First-principles data

Q: What does ωB97M-V//ωB97X-D3(BJ) give for gaseous RhF(OH)⁻ (triplet, anion of: fluoro(hydroxo)rhodium) (remark: the singlet is spin-contaminated, so the true gap is probably about twice this)?
A: The singlet–triplet electronic energy gap (E_S − E_T) is 0.36 eV.